A freestanding sheet of S3 Se1 Sn2 [P-3m1] (3L) was studied in r²SCAN+rVV10, where its CBM depth below vacuum equals 5.28 eV.
A (11-20)-oriented surface of C4 Si3 Sn1 [P3m1] (film 6.4 angstroms in thickness) was studied in PBE, where its CBM depth below vacuum equals 4.23 eV.